First-principles data

Within r2SCAN, Ba3W2O9 [R-3c] is found to have a maximum directional lattice thermal conductivity at 300 K from the Boltzmann transport equation with r2SCAN of 1.70 W/mK.